AsB<sub>2</sub>P(1 1 0) slab (I-42d, no. 122), d<sub>slab</sub> = 6.6 Å / DFT (PBEsol) / surface energy γ 1.92 J/m²
Ba<sub>5</sub>F<sub>2</sub>N<sub>4</sub>Ta (Amm2, no. 38) / r2SCAN+SOC / average DOS within approximately ±0.4 eV of the Fermi level 0.196 states/eV per atom
Au<sub>3</sub>Pd<sub>2</sub>Sn<sub>2</sub>(1 0 0) slab (C2/m, no. 12), d<sub>slab</sub> = 4.6 Å / DFT-LDA / average DOS within approximately ±0.2 eV of the Fermi level 0.514 states/eV per atom
ordered Mg<sub>0.6</sub>Zn<sub>0.4</sub>(1 0 0) slab (Immm, no. 71), d<sub>slab</sub> = 6.6 Å / MS0 (remark: doubtful) / average DOS within approximately ±0.2 eV of the Fermi level 0.449 states/eV per atom
CoGa2Al6 (Immm), (001) surface, 6.2 Å film / r2SCAN meta-GGA / ⟨d<sub>NN</sub>⟩ 2.424 Å / distance between the top and bottom atomic planes of the slab 4.485 Å / minimum nearest-neighbour distance 2.348 Å
K2MgH3F (Immm), (100) surface, 9.9 Å film / r2SCAN meta-GGA / calculated direct gap E<sub>g</sub>,dir 3.962 eV
Mn<sub>2</sub>Pt<sub>9</sub>W (P4/mmm, no. 123), neutral H interstitial, 24-atom cell, chemical potentials of the pure elements / PET-OMat-S (machine-learned potential) / formation energy E<sub>f</sub> 0.50 eV
CaO<sub>2</sub> (Immm, no. 71) / HSE06 hybrid DFT / lattice parameter a 3.972 Å / cell length b 4.211 Å / length of lattice vector c 4.578 Å / density 3.126 g cm⁻³ / ⟨d<sub>NN</sub>⟩ 1.779 Å / average distance between each O atom and its closest neighbour 1.466 Å; vs measured: CaO2 (I4/mmm): density 3.23 g/cm³
Br<sub>6</sub>Li<sub>2</sub>Ru (P-31m, no. 162), sheet, 1-layer slab / HSE06+D3(BJ) / maximum site-projected spin moment 1.637 μ_B
double perovskite Ba<sub>2</sub>MoNiO<sub>6</sub>, neutral Li interstitial, 40-atom cell, chemical potentials of the pure elements / optPBE-vdW (remark: not the ground state; doubtful: it includes the strain energy of another functional's geometry) / formation energy E<sub>f</sub> 0.66 eV
ZrTiMoCu (F-43m), neutral Cu-on-Zr antisite, 32-atom cell / r2SCAN meta-GGA / average DOS within approximately ±0.4 eV of the Fermi level 0.743 states/eV per atom
ordered PbSe<sub>0.5</sub>Te<sub>0.5</sub>(1 0 0) slab (Pmn2<sub>1</sub>, no. 31), d<sub>slab</sub> = 11.4 Å / HSE06 hybrid DFT / EA 3.90 eV
GeO (Pmn2<sub>1</sub>, no. 31), sheet, 2-layer / HSE06 hybrid DFT / ionization potential (IP) 5.69 eV
In<sub>9</sub>Mg<sub>2</sub>Sr (P4/mmm, no. 123), neutral In-on-Mg antisite, periodic cell with 24 atoms / r2SCAN+D3(BJ)-ATM+SOC / average DOS within approximately ±0.4 eV of the Fermi level 0.407 states/eV per atom
TaTi<sub>2</sub>Zn<sub>6</sub>(10-10) slab (P6/mmm, no. 191), d<sub>slab</sub> = 12.6 Å / HSE06 hybrid DFT / electron work function 4.54 eV
PtCu3 (I4/mmm) / r2SCAN meta-GGA / average DOS within approximately ±0.2 eV of the Fermi level 0.266 states/eV per atom